DFT results

formula & space group & system & theory & remark & result \\
\hline
Y in place of Hf paired with a vacancy of O at the 180° domain wall on (010) in polar orthorhombic (Pca21) HfO2 & - & with the tetragonal pattern reversed and the polar layers in register, which is locally Pbca, charge +1, defect at (0, 0, 0) and (-0.25, -0.25, 0.25) of the non-polar parent's cell, 3-fold O site, one defect per 53 Å² of wall & PBEsol on r²SCAN+rVV10 geometries & not checked against measurements; uncorrected for its images' field, which can attract the wall; the defect changes its form as the wall passes & defect energy offset between the two domains, magnitude 0.000 eV \\
*CH3CH2CH2 → *CH3CHCH2 + *H over Ir(211) & - & - & rev-vdW-DF2 & - & length of the breaking C-H bond in the transition state 1.38 angstrom; modulus of the imaginary harmonic frequency of the transition structure on a rigid slab 420 1/cm; net atomic Bader charges summed over the adsorbate in the transition state -0.01 e; zero-point energy contribution to the forward activation barrier -0.11 eV \\
LaNiSn2 & Cmcm & r2SCAN structure, axes a < c < b & r²SCAN + spin-orbit coupling + Boltzmann transport with a constant relaxation time & the same calculation in r2SCAN missed its lab check on Hall coefficients for a constant mean free path & ordinary Hall coefficient for B ∥ a and ωcτ ≪ 1 at 295 K (RH < 0 for electrons) 8.06 ×10⁻¹⁰ m³/C; ordinary RH at 295 K (H ∥ b, low-field limit, negative if electron-like) 0.659 ×10⁻¹⁰ m³/C; ordinary part of the weak-field Hall coefficient at 295 K for H//c (RH < 0 if electron-like) 2.09 ×10⁻¹⁰ m³/C; orientationally averaged weak-field ordinary Hall coefficient at 295 K 3.60 ×10⁻¹⁰ m³/C \\
gas-phase reaction Li(EtCp) → Li + EtCp & - & - & ωB97M-V//PBE0-D3(BJ) & not checked against measurements & BDE_298 348.8 kJ/mol; Gibbs free energy of reaction at 298 K and 1 bar 308 kJ/mol; Gibbs free energy of reaction at 500 K and 1 bar 280 kJ/mol; Gibbs free energy of reaction at 700 K and 1 bar 252 kJ/mol \\
an N dangling bond (backed by three Ga) near the interface of Al2O3 on Al0.25Ga0.75N(0001) & - & 1.0 Å into the Al0.25Ga0.75N from interface 2, the N face, (000-1), of Al0.25Ga0.75N against Al2O3, total charge 0, reaction: N• + H2 → N-H + H & r²SCAN+rVV10 & one path at one site in one model; not checked against measurements & energy of the reaction-path end point relative to the neutral dangling bond and H2 at infinite separation -0.14 eV; ΔE(∞), reactants and products each at infinite separation -0.15 eV \\
H-terminated Si(111) & - & reaction SiHCl(g) + H* → SiH2Cl* (insertion in a surface bond) at a surface Si atom, 1.15 nm² surface cell & transition-state theory on HSE06-D3(BJ)//r²SCAN+rVV10 with a ωB97M-V cluster correction & not checked against measurements & log10 of the gas-surface reaction rate per available site (s⁻¹) at a reactant partial pressure of 1 Torr and 400 °C 4.4; log10 of the gas-surface reaction rate per available site (s⁻¹) at a reactant partial pressure of 1 Torr and 600 °C 3.8; log10 of the gas-surface reaction rate per available site (s⁻¹) at a reactant partial pressure of 1 Torr and 800 °C 3.5; log10 of the gas-surface reaction rate per available site (s⁻¹) at a reactant partial pressure of 1 Torr and 1000 °C 3.3; log10 of the first-order rate constant in s⁻¹ for barrier crossing from the adsorbed state at 400 °C 12.2; log10 of the first-order rate constant in s⁻¹ for barrier crossing from the adsorbed state at 600 °C 12.3 \\
Al & Fm-3m & randomly placed interstitial O atoms, 12.0 per 100 lattice sites, atoms at rest, averaged over directions & PBEsol + Kubo-Greenwood & not checked against measurements & residual electrical resistivity 33.4 μΩ cm; concentration-normalised residual resistivity of the defects 2.8 μΩ cm per % of sites \\
gaseous tBu & - & name: tert-butyl radical & CCSD(T)//ωB97X-D3(BJ) & not checked against measurements & vertical ionization potential 7.18 eV \\
the Sc adatom on Al-terminated C15 Al2Sc(111) & - & ideal cut, lowest-energy termination & PBEsol + transition-state theory with r²SCAN vibrations & the same calculation in r2SCAN missed its lab check on pure metals' adatoms & lg D_defect (D in cm²/s, 300 °C) -17.4; log10 of the mass-transfer surface diffusivity δs·Ds in cm^3/s at 100 °C, stoichiometric composition -39.4; log10 of the mass-transfer surface diffusivity δs·Ds in cm^3/s at 300 °C, stoichiometric composition -28.7; log10 of the mass-transfer surface diffusivity δs·Ds in cm^3/s at 400 °C, stoichiometric composition -25.8 \\
amorphous Si3N4 with 4.3×10¹⁴ cm⁻² NH2 and 4.3×10¹⁴ cm⁻² NH & - & reaction NH2* + CF3C2H4SH → C3H4F3S* + NH3, 10 Pa gas pressure, 1.16 nm² cell & transition-state theory on r²SCAN+rVV10 & not checked against measurements; its edge-sharing tetrahedra may be unusually reactive; one patch of a glass that a learned potential made; the slab has a lower form & Arrhenius activation energy for product desorption into the gas phase at 250 °C 0.43 eV; log10 A (s⁻¹) for desorption of the gaseous product at 250 °C 14.8; log10[k_des(product) (s⁻¹)] at 250 °C 10.6 \\
cubic Y2O3 & Ia-3 & beryllium substitutional on yttrium, site 8a, first shell 6 × O at 2.28 Å on average, μi = μi(elemental) & rev-vdW-DF2 with HSE06 band edges & not checked against measurements & ΔHf (EF = E_VBM + Eg/2) 5.15 eV; favored charge state for the Fermi level at the gap center -1 e \\
polar orthorhombic Hf0.5Zr0.5O2 (space group 29) with cation-site Mg at 3.12% and compensating O vacancies on 1.56% of the O sublattice & - & biaxially strained (+2%) (111) film, single Zr16Hf15MgO63 SQS, coherent polarization reversal, O-crossing path through Pbcm (cation planes traversed) & r²SCAN+rVV10 & not checked against measurements & activation barrier for ferroelectric switching 155.1 meV per formula unit; energy difference between the reversed and initial states at fixed dopant positions -1.5 meV per formula unit; half the switched polarization along c 69.9 μC/cm2; out-of-plane spontaneous polarisation 39.8 μC/cm2 \\
decomposition of adsorbed SiClN(C(CH3)(NCH(CH3)2))(CH(CH3)2) to adsorbed SiN(C(CH3)(NCH(CH3)2))(CH(CH3)2) and an adsorbed chlorine atom on the Ni termination of δ-Ni2Si(100) (indexed with b < a < c) & - & - & harmonic transition-state theory on rev-vdW-DF2 & this method missed its lab check on barriers; the surface itself rearranges & log10(k_rev/s⁻¹) at 300 °C, per site at unit coverages 7.9 \\
unsupported (111) nanosheet comprising 3 cationic layers of orthorhombic Pca21-ZrO2 & - & polarization along c, per 46 Å² cell: 4 H2O on each side, 1 H⁺ removed from the positive side and added to the negative side & r²SCAN+rVV10 & not checked against measurements & mean metal–OH distance for OH bonded to 2 metal atoms at the negative polar face 2.23 angstrom; mean net charge from Bader analysis of OH with 2 cation neighbours on the polarisation's negative face -0.71 e; mean Bader charge of H2O bound to no cations (at the polarization's negative face) -0.01 e; mean bond distance of H2O with 1 neighboring cation at the surface with negative polarization charge 2.38 angstrom; mean Bader charge of H2O ligands bound to 1 cation on the face at the negative end of the polarization 0.00 e \\
clean copper (100) surface & - & ordered monolayer of the phosphonic acid C2H7O3P (R-PO(OH)2 → RPO3H* + ½ H2, R = ethyl) & rev-vdW-DF2 & this kind of calculation missed its lab check; at one density or more, a proton has passed between the heads, so the equation gives their average form & grafting density giving the lowest per-molecule energy (of 3.94, 4.51 and 5.26) 5.26 molecules/nm² \\
polar orthorhombic HfO2 (space group 29) with cation-site Al at 6.25% and compensating O vacancies on 1.56% of the O sublattice & - & (111) film, in-plane biaxial strain 0%, a single quasi-random Hf30Al2O63 configuration, best (lowest) unconstrained path found for reversing P in 32 f.u. & r²SCAN+rVV10 & - & volume per cation at the transition state 33.16 Å^3; calculated electronic band gap (at the transition state) 4.34 eV \\